First-principles data

When the reaction O-H* + Ru(tmm)(CO)3 → O-Ru(CO)3(tmm·H)* (Ru(tmm)(CO)3 = tricarbonyl(trimethylenemethane)ruthenium) at a full inhibitor layer of acetylacetone (enol) (bound by Hacac + OH* → C5H7O2* + H2O; 3.6 per nm²) on a-Al2O3 (7.2 OH/nm²) (1.11 nm² supercell, gas pressure 10 Pa) is calculated with transition-state theory on rev-vdW-DF2//r2SCAN+rVV10 (remark: not checked against measurements; a higher saddle may lie on the way; a surface atom is drawn up, over an unknown barrier; an unconfirmed saddle; one patch of a glass that a learned potential made; the product can fall back, so it assumes a further step that takes 1 s; the slab has a lower form; with estimated vibrations), the log10(net TOF / s⁻¹) at 150 °C, without competing reactions is -35.3, the log10(net TOF / s⁻¹) at 250 °C, without competing reactions is -31.2 and the log10(net TOF / s⁻¹) at 350 °C, without competing reactions is -28.5. We ran transition-state theory on r2SCAN+rVV10 on the reaction Si-H* + RuO4 → Si-(RuO4·H)* on β-Si3N4(0001) with a mixed termination of Si-H at 6.0 nm⁻² and NH at 6.0 nm⁻² (1.50 nm² supercell, gas pressure 10 Pa) (remark: this method missed its lab check on sticking probabilities; an electron probably moves on adsorption) and found that its log10(net TOF / s⁻¹) at 150 °C, without competing reactions is 2.9, its log10(net TOF / s⁻¹) at 250 °C, without competing reactions is 2.5, its log10(net TOF / s⁻¹) at 350 °C, without competing reactions is 2.3 and its log10(net TOF / s⁻¹) at 450 °C, without competing reactions is 2.2. When the reaction MoF6 → MoF5* + F* at a full inhibitor layer of 3-hexyne (bound by hexyne → C6H9* + ½ H2; 3.4 per nm²) on bare W(110) (1.48 nm² cell, gas at 10 Pa) is calculated with transition-state theory on optB88-vdW//r2SCAN+rVV10 (remark: not checked against measurements; a product has no bond to the surface, and might desorb; each molecule is taken to wait as the bound ion; from a constrained structure, not a true saddle; its electronic state is in doubt; the adsorbed precursor is ionized, so this holds only at about one per cell; the product can fall back, so it assumes a further step that takes 1 s; with estimated vibrations), the log10(net TOF / s⁻¹) at 250 °C, without competing reactions is -1.3, the log10(net TOF / s⁻¹) at 400 °C, without competing reactions is -3.6 and the log10(net TOF / s⁻¹) at 550 °C, without competing reactions is -5.2. When the reaction F* + BuSH → SBu* + HF (BuSH = butanethiol) on amorphous SiO2 bearing 4.1 fluorine atoms per square nanometer (1.45 nm² supercell, gas pressure 10 Pa) is calculated with transition-state theory on rev-vdW-DF2//r2SCAN+rVV10 (remark: this method missed its lab check on sticking probabilities; one patch of a glass that a learned potential made; the slab has a lower form; with estimated vibrations), the log10(net TOF / s⁻¹) at 150 °C, without competing reactions is -13.6, the log10(net TOF / s⁻¹) at 250 °C, without competing reactions is -11.1, the log10(net TOF / s⁻¹) at 350 °C, without competing reactions is -9.4 and the log10(net TOF / s⁻¹) at 450 °C, without competing reactions is -8.1. When the reaction Hf(NMe2)4 → C8H23HfN4* + H* (by C-H scission; Hf(NMe2)4 = tetrakis(dimethylamido)hafnium) at a full inhibitor layer of hexanethiol (bound by HexSH → C6H13S* + ½ H2; 5.7 per nm²) on clean (0001) surface of ruthenium (1.57 nm² supercell, gas pressure 10 Pa) is calculated with transition-state theory on r2SCAN+rVV10 (remark: not checked against measurements; from a constrained structure, not a true saddle; the final products' energy is unknown; with estimated vibrations), the log10(net TOF / s⁻¹) at 150 °C, without competing reactions is -82.0, the log10(net TOF / s⁻¹) at 250 °C, without competing reactions is -67.6 and the log10(net TOF / s⁻¹) at 350 °C, without competing reactions is -57.8. When the reaction Ru(PhEt)(Et-chd) → Ru(PhEt)* + Et-chd* (Ru(PhEt)(Et-chd) = (1-ethyl-1,4-cyclohexadiene)(ethylbenzene)ruthenium) at a full inhibitor layer of acetic acid (bound by AcOH → C2H3O2* + ½ H2; 5.6 per nm²) on pristine TiN(100) (1.78 nm² supercell, gas pressure 10 Pa) is calculated with transition-state theory on optB88-vdW//r2SCAN+rVV10 (remark: not checked against measurements; a structure isn't fully relaxed; from a constrained structure, not a true saddle; its electronic state is in doubt; the final products' energy is unknown; with estimated vibrations), the log10(net TOF / s⁻¹) at 150 °C, without competing reactions is -50.0, the log10(net TOF / s⁻¹) at 250 °C, without competing reactions is -40.7 and the log10(net TOF / s⁻¹) at 350 °C, without competing reactions is -34.4. When the reaction Hf(NMe2)4 → Hf(NMe2)3* + NMe2* (Hf(NMe2)4 = tetrakis(dimethylamido)hafnium) at a full inhibitor layer of 1-hexyne (bound by BuCCH → C6H9* + ½ H2; 6.1 per nm²), less one molecule per cell, on clean (111) surface of copper (1.48 nm² supercell, gas pressure 10 Pa) is calculated with transition-state theory on r2SCAN+rVV10 (remark: not checked against measurements; a surface atom is drawn up, over an unknown barrier; from a constrained structure, not a true saddle; its electronic state is in doubt; the final products' energy is unknown; the inhibitors move aside, over an unknown barrier; with estimated vibrations), the log10(net TOF / s⁻¹) at 150 °C, without competing reactions is -50.0, the log10(net TOF / s⁻¹) at 250 °C, without competing reactions is -41.5 and the log10(net TOF / s⁻¹) at 350 °C, without competing reactions is -35.7. When the reaction SiMe3Cl → C3H8ClSi* + H* (by C-H scission; SiMe3Cl = chlorotrimethylsilane) on clean (110) surface of molybdenum (1.12 nm² supercell, gas pressure 10 Pa) is calculated with transition-state theory on rev-vdW-DF2//r2SCAN+rVV10 (remark: this method missed its lab check on sticking probabilities; assumes that the H is carried off; with estimated vibrations), the log10(net TOF / s⁻¹) at 150 °C, without competing reactions is 2.6, the log10(net TOF / s⁻¹) at 250 °C, without competing reactions is 2.2, the log10(net TOF / s⁻¹) at 350 °C, without competing reactions is 2.0 and the log10(net TOF / s⁻¹) at 450 °C, without competing reactions is 1.8. When the reaction O-H* + Hf(NMe2)4 → O-Hf(NMe2)3* + HNMe2 (Hf(NMe2)4 = tetrakis(dimethylamido)hafnium) at a full inhibitor layer of aniline (bound by aniline + OH* → C6H6N* + H2O; 4.3 per nm²) on a-InGaZnO4 (6.9 OH/nm²) (1.16 nm² supercell, gas pressure 10 Pa) is calculated with transition-state theory on rev-vdW-DF2//r2SCAN+rVV10 (remark: not checked against measurements; a higher saddle may lie on the way; may be too low, as electrons probably enter the slab's coarsely sampled conduction band; one patch of a glass that a learned potential made; the slab has a lower form; with estimated vibrations), the log10(net TOF / s⁻¹) at 150 °C, without competing reactions is -42.7, the log10(net TOF / s⁻¹) at 250 °C, without competing reactions is -35.7 and the log10(net TOF / s⁻¹) at 350 °C, without competing reactions is -30.8. We ran transition-state theory on ωB97M-V//r2SCAN+rVV10 on the reaction [C2H5O]* + Hf(OtBu)4 → OtBu* + [C2H5O]Hf(OtBu)3 (Hf(OtBu)4 = tetrakis(tert-butoxo)hafnium) at a full inhibitor layer of ethanol (bound by EtOH + OH* → C2H5O* + H2O; 5.9 per nm²) on a-HfO2 (6.7 OH/nm²) (1.19 nm² supercell, gas pressure 10 Pa) (remark: not checked against measurements; crowded by its periodic images; from a constrained structure, not a true saddle; in the adsorbed product the ligand only bridges to the surface; one patch of a glass that a learned potential made; the constraint may raise the top; the separated products may be too high; with estimated vibrations) and found that its log10(net TOF / s⁻¹) at 150 °C, without competing reactions is -27.9, its log10(net TOF / s⁻¹) at 250 °C, without competing reactions is -24.2 and its log10(net TOF / s⁻¹) at 350 °C, without competing reactions is -21.6. We ran transition-state theory on optB88-vdW//r2SCAN+rVV10 on the reaction Si-H* + Ru(tmm)(CO)3 → Si-Ru(CO)3(tmm·H)* (Ru(tmm)(CO)3 = tricarbonyl(trimethylenemethane)ruthenium) at a full inhibitor layer of butylphosphonic acid (bound by BuPO3H2 + H* → PC4H10O3* + H2; 5.1 per nm²), less one molecule per cell, on Si(100)-(2×1), with one H on each dimer atom (1.18 nm² cell, gas at 10 Pa) (remark: not checked against measurements; a surface atom is drawn up, over an unknown barrier; from a constrained structure, not a true saddle; other bonds change too; the final products' energy is unknown; with estimated vibrations) and found that its log10(net TOF / s⁻¹) at 150 °C, without competing reactions is -57.9, its log10(net TOF / s⁻¹) at 250 °C, without competing reactions is -46.7 and its log10(net TOF / s⁻¹) at 350 °C, without competing reactions is -39.0. When the reaction BuSH → SBu* + H* (by S-H scission, opening one of the surface's Si-N bonds; BuSH = butanethiol) on a-Si2N2O (NH2: 1.7 nm⁻², OH: 3.4 nm⁻², NH: 3.4 nm⁻²) (1.18 nm² supercell, gas pressure 10 Pa) is calculated with transition-state theory on ωB97M-V//r2SCAN+rVV10 (remark: r2SCAN+rVV10 missed its lab check on sticking probabilities; its edge-sharing tetrahedra may be unusually reactive; one patch of a glass that a learned potential made; the product can fall back, so it assumes a further step that takes 1 s; the slab has a lower form; with estimated vibrations), the log10(net TOF / s⁻¹) at 150 °C, without competing reactions is -13.6, the log10(net TOF / s⁻¹) at 250 °C, without competing reactions is -11.3, the log10(net TOF / s⁻¹) at 350 °C, without competing reactions is -9.7 and the log10(net TOF / s⁻¹) at 450 °C, without competing reactions is -9.6.